{"formula": "trigonal Mn2VCl6", "sg": "P-31m", "xc": "PBE", "crystal density [g cm⁻³]": 2.65, "energy above the convex hull of competing phases [meV atom⁻¹]": -6, "atomisation energy per atom [eV atom⁻¹]": 3.58}
{"formula": "hexagonal AsTeCl", "sg": "P6_3mc", "xc": "r2SCAN+rVV10", "crystal density [g cm⁻³]": 4.91, "energy above the convex hull of competing phases [meV atom⁻¹]": -2, "atomisation energy per atom [eV atom⁻¹]": 2.70}
{"formula": "tetragonal NaCo3O4", "sg": "I-42m", "xc": "r2SCAN+U", "crystal density [g cm⁻³]": 4.43, "energy above the convex hull of competing phases [meV atom⁻¹]": 87}
{"formula": "(N2H4)(Se6Br4)", "sg": "P-1", "xc": "r2SCAN+D4", "crystal density [g cm⁻³]": 3.89}